DFT results

When the (110) surface of GdNbO4 [C2/c] (14.4 Å film) is calculated with HSE06, the electron affinity (EA) is 1.2 eV.

We ran LDA on monoclinic scandium oxyfluoride(010) surface [P2$_1$/c] (5.1-Å-thick slab) and found that its electron affinity (EA) is 1.5 eV.

We ran HSE06 on Fr$_2$PtH$_2$(100) surface [I4/mmm] (8.8-Å-thick slab) and found that its electron affinity (EA) is 1.3 eV.

When MgCd$_2$S$_2$Te(11-20) surface [P3m1] (6.4-Å-thick slab) is calculated with HISS+SOC, the electron affinity (EA) is 3.4 eV.

When Cs$_4$ZnAs$_2$(11-20) surface [R-3m] (12.3-Å-thick slab) is calculated with optB88-vdW, the electron affinity (EA) is 1.3 eV.

When LiC$_2$HO$_2$(010) surface [P-1] (14.1-Å-thick slab) is calculated with PBEsol, the electron affinity (EA) is 3.4 eV.

We ran BEEF-vdW on the (11-20) surface of Hg2Zn3Se2Te3 [R3m] (6.5 Å film) and found that its electron affinity (EA) is 4.4 eV.

We ran r2SCAN on La$_2$Zr$_2$O$_5$Te$_2$(101) surface [I4/mmm] (4.1-Å-thick slab) and found that its electron affinity (EA) is 3.2 eV.